Simulation summary

formula & symmetry & functional & shear modulus μ [GPa] & Young's modulus [GPa] \\
\hline
W3Al & Pm-3n & r2SCAN & 155 & 389 \\
Th2Tl & I4/mcm & r2SCAN & 28 & 74 \\
LaMnSi2 & Cmcm & r2SCAN & 62 & 150 \\
rhombohedral La₂ZnNiO₆ & R-3 & r2SCAN+U & 62 & 166 \\
Sc2FeSi2 & C2/m & r2SCAN & 79 & 191 \\
monoclinic Mg₂Ge₂AsP₃ & C2 & r2SCAN & 34 & 87 \\
cubic Ca₆Sn₂O & Fm-3m & r2SCAN & 39 & 91 \\
cubic Eu₃InO & Pm-3m & r2SCAN & 30 & 75 \\